Simulation summary

1. Ti2V2CN3 [R-3m, No. 166], B on the N site (B_N) (next to 6 V), sublattice concentration 1/12: DFT-r2SCAN cell length a 2.976 Å, cell parameter along the c axis 28.98 Å, avg. dopant–NN distance (6 neighbors) 2.022 Å, ΔV_atom/V_atom 0.884 %
2. SrCuInS3 [Cmcm, No. 63], Br on the S site (Br_S) (5-fold site), sublattice concentration 1/18: DFT-r2SCAN cell length a 3.919 Å, b-axis lattice constant 12.82 Å, cell parameter along the c axis 10.18 Å, mean distance between the dopant and the closest atom 3.027 Å, ΔV_atom/V_atom 2.208 %
3. La2YLuO6 [R3], neutral La vacancy (site 1 of 2), 30-atom cell, from the pure elements: PET-OMat-S (machine-learned potential) defect formation enthalpy ΔH_f 11.92 eV
4. SrPtGa [P-6m2, No. 187], neutral C in an interstitial position (C_i), 24-atom supercell, referenced to the pure elements: DFT-HSE06 (remark: doubtful: it includes the strain energy of another functional's geometry) defect formation enthalpy ΔH_f 2.56 eV